DFT results

Sc6CoSb2 (scandium cobalt antimonide) (space group P-62m, no. 189) | r2SCAN+rVV10 | shear elastic modulus 48 GPa | elastic modulus (E) 119 GPa
Ca-Zn-Sn compound Ca3Zn2Sn3 (space group Cmcm, no. 63) | DFT (r2SCAN) | shear elastic modulus 31 GPa | elastic modulus (E) 77 GPa
Rb-Au-Ga compound RbAu3Ga2 (space group Pnma, no. 62) | DFT (r2SCAN) | shear elastic modulus 22 GPa | elastic modulus (E) 59 GPa
In3SbTe2 (space group Immm) | r2SCAN+rVV10 | shear elastic modulus 27 GPa | elastic modulus (E) 69 GPa
Ti3GeC2 (space group P63/mmc) | r2SCAN+rVV10 | shear elastic modulus 142 GPa | elastic modulus (E) 342 GPa; vs experiment: shear modulus 145 GPa (polycrystal, 298 K, resonant ultrasound spectroscopy), Young's modulus 340 GPa
Cu (space group Fm-3m) | DFT-PBEsol | shear elastic modulus 60 GPa | elastic modulus (E) 161 GPa; vs experiment: shear modulus 46.4 GPa (annealed), Young's modulus 117 GPa (hard temper)
Mg-Pt-Cu compound Mg6Pt5Cu (space group P2/m, no. 10) | DFT (r2SCAN) | shear elastic modulus 57 GPa | elastic modulus (E) 149 GPa
Ti3VC2 (titanium vanadium carbide) (space group Imma, no. 74) | DFT (r2SCAN) | shear elastic modulus 124 GPa | elastic modulus (E) 307 GPa
Y3C2 (yttrium carbide) (space group P-3m1, no. 164) | r2SCAN+D4 | shear elastic modulus 30 GPa | elastic modulus (E) 76 GPa
NbMoO4 (space group Cmmm) | r2SCAN+U+rVV10 | shear elastic modulus 81 GPa | elastic modulus (E) 216 GPa
Th-Ag compound ThAg2 (space group P6/mmm, no. 191) | DFT (r2SCAN) | shear elastic modulus 38 GPa | elastic modulus (E) 99 GPa
Ti3Zn3C (titanium zinc carbide) (space group Fd-3m, no. 227) | DFT (r2SCAN) | shear elastic modulus 99 GPa | elastic modulus (E) 240 GPa
tantalum hemicarbide (space group Pbcn, no. 60) | DFT (r2SCAN) | shear elastic modulus 146 GPa | elastic modulus (E) 373 GPa
Sr3NiPtO6 (strontium nickel platinum oxide) (space group R-3c, no. 167) | DFT (r2SCAN) | shear elastic modulus 63 GPa | elastic modulus (E) 162 GPa
Ba2Ag3In (space group Cm) | DFT-PBEsol | shear elastic modulus 14 GPa | elastic modulus (E) 38 GPa
YCoOs (space group Imma) | DFT (r2SCAN) | shear elastic modulus 57 GPa | elastic modulus (E) 152 GPa
Ti-Re-In compound Ti47ReIn16 (space group Cm, no. 8) | DFT (r2SCAN) | shear elastic modulus 44 GPa | elastic modulus (E) 116 GPa
LaTa2Ge2 (lanthanum tantalum germanide) (space group I4/mmm, no. 139) | r2SCAN+rVV10 | shear elastic modulus 62 GPa | elastic modulus (E) 160 GPa
Sc4P3Te (space group P63/mmc) | r2SCAN+rVV10 | shear elastic modulus 66 GPa | elastic modulus (E) 161 GPa
MgInGaTe4 (magnesium indium gallium telluride) (space group I-4, no. 82) | DFT (r2SCAN) | shear elastic modulus 16 GPa | elastic modulus (E) 39 GPa
cobalt aluminate spinel | r2SCAN+rVV10 | shear elastic modulus 98 GPa | elastic modulus (E) 255 GPa; vs experiment: Young's modulus 285 GPa (ceramic, 298 K, extrapolated to zero porosity)
Ti8C3N (space group P63mc) | DFT (r2SCAN) | shear elastic modulus 87 GPa | elastic modulus (E) 222 GPa
La3TiO (lanthanum titanium oxide) (space group Pm-3m, no. 221) | r2SCAN+rVV10 | shear elastic modulus 33 GPa | elastic modulus (E) 84 GPa
V-W-Mo compound V3W4Mo4 (space group I4/mmm, no. 139) | DFT (r2SCAN) | shear elastic modulus 98 GPa | elastic modulus (E) 262 GPa
As1 La1 O3 (space group P21/m, no. 11) | r2SCAN+rVV10 | shear elastic modulus 53 GPa | elastic modulus (E) 138 GPa
YFe2GaC (yttrium iron gallium carbide) (space group Cmcm, no. 63) | DFT (r2SCAN) | shear elastic modulus 57 GPa | elastic modulus (E) 148 GPa
I2 Pb2 Se1 (space group R-3m, no. 166) | r2SCAN+rVV10 | shear elastic modulus 11 GPa | elastic modulus (E) 28 GPa
Zr2Cu (space group I4/mcm) | DFT (r2SCAN) | shear elastic modulus 10 GPa | elastic modulus (E) 28 GPa
Ba-Mg-Pd compound BaMg4Pd2 (space group P42/mnm, no. 136) | DFT (r2SCAN) | shear elastic modulus 24 GPa | elastic modulus (E) 62 GPa
LiMoN2 (lithium molybdenum nitride) (space group R3m, no. 160) | DFT (r2SCAN) | shear elastic modulus 80 GPa | elastic modulus (E) 208 GPa
Co2Be (space group I4/mmm) | DFT (r2SCAN) | shear elastic modulus 94 GPa | elastic modulus (E) 243 GPa
Y-Pd-Al compound YPd3Al2 (space group Imma, no. 74) | r2SCAN+rVV10 | shear elastic modulus 60 GPa | elastic modulus (E) 155 GPa